Calculated properties

We ran DFT-PBEsol on the (010) surface of Au2O3 (space group Fdd2) (12.8 Å film) and found that its ionization potential is 6.6 eV.
When a sheet of MgCl2 (space group Pmma) (2 layers) is calculated with r²SCAN+D3(BJ), the ionization potential is 7.9 eV.
When a (110)-oriented surface of zincblende CdS (film thickness 10.4 Å) is calculated with DFT-PBE, the ionization potential is 6.0 eV. As measured, CdS (phase not stated) has an ionisation energy of 6.7 eV (single crystal, (110) face, 1x1 surface).
We ran r²SCAN+rVV10 on an ultrathin sheet of H₂FeO₂ (space group P3̄m1) (thickness of 3 layers) and found that its ionization potential is 1.2 eV.